Compound & Case & Theory & Remark & Energy of the transition state less that on the clean surface, both relative to the gas [eV] \\
\hline
the reaction Ir(acac)(CO)2* → Ir(CH3C(O)CC(CH3)O)(CO)2* + H* on Ir(111) precovered with 5.6 CO per nm² & 1.61 nm² cell, acac: acetylacetonate & RPBE//rev-vdW-DF2 & the clean surface's cell may differ in width & 1.99 \\
reaction AlCl* → Al* + Cl* on Al/Ni-terminated NiAl(110) precovered with 10.7 O per nm² & lateral cell area: 0.94 nm² & optB88-vdW//rev-vdW-DF2 & the same calculation in rev-vdW-DF2 missed its lab check on clean surfaces' barriers; the surface itself rearranges; only an estimate, as no saddle converged; the clean surface's value is doubtful; the top lies below the separated reactants or products & -1.60 \\
reaction cyclo[C(CCH)CHCHCHCHCH]* → cyclo[C(CCH)CCHCHCHCH]* + H* on Mo(110) precovered with 10.7 O per nm² & lateral cell area: 1.12 nm² & RPBE//rev-vdW-DF2 & the layer has a lower arrangement that the search missed; the layer rearranges into a higher form than its reference, and a lower one may exist & 1.91 \\
surface reaction CH$_{3}$CH$_{2}$OH(ads) → CH$_{3}$CH$_{2}$O(ads) + H(ads) on Cp-covered Ru(0001) (1.9 Cp nm⁻²) & lateral cell area: 1.59 nm² & optB88-vdW//rev-vdW-DF2 & the same calculation in rev-vdW-DF2 missed its lab check on clean surfaces' barriers; the clean surface's cell may differ in width & -0.07 \\
the reaction Ti(C6H6)2* → Ti(C6H6)* + C6H6* on Si-terminated C54-TiSi2(111) precovered with 17.6 Si per nm² & 1.82 nm² cell & RPBE//rev-vdW-DF2 & the layer is metastable; DFT didn't follow the whole path; the clean surface's cell may differ in width; the clean surface's value is doubtful & -0.09 \\
the reaction Ni(CH2CHCH2)(Cp)* → Ni(Cp)* + CH2CHCH2* on Ni/Si-terminated NiSi(111) precovered with 2.6 Si per nm² & 1.16 nm² cell & rev-vdW-DF2 & this method missed its lab check on clean surfaces' barriers; the clean surface was searched harder than the layer & 0.08 \\
the reaction O2* → 2 O* on Rh(211) precovered with 16.9 O per nm² & 1.07 nm² cell & optB88-vdW//rev-vdW-DF2 & the same calculation in rev-vdW-DF2 missed its lab check on clean surfaces' barriers; the layer has a lower arrangement that the search missed; the surface itself rearranges; may include a further rebuilding of the surface; the layer is metastable & 0.44 \\
the reaction AlH(CH3)2* → AlH(CH3)* + CH3* on Al-terminated θ-CuAl2(001) precovered with 2.2 acac per nm² & 1.83 nm² cell, acac: acetylacetonate & rev-vdW-DF2 & this method missed its lab check on clean surfaces' barriers; the layer has a lower arrangement that the search missed; the surface itself rearranges; counts from the reactant's rearranged layer; the clean surface's cell may differ in width & -0.03 \\
reaction SiCl* + H* → HCl* + Si* on Si-terminated tetragonal MoSi2(112) precovered with 14.5 O per nm² & lateral cell area: 1.24 nm² & r²SCAN+rVV10//rev-vdW-DF2 & the same calculation in rev-vdW-DF2 missed its lab check on clean surfaces' barriers; the layer has a lower arrangement that the search missed; the barrier may be too high, as the path starts above the reactants' lowest state; the surface itself rearranges; the layer rearranges into a higher form than its reference, and a lower one may exist; may include a further rebuilding of the surface & 2.41 \\